DFT results

| Formula | Space group | Functional | E_form [eV per atom] |
|---|---|---|---|
| Pd4BiSb12 | P1 | r2SCAN | -0.16 |
| RbCuMn3S4 | P2/m | r2SCAN | -0.98 |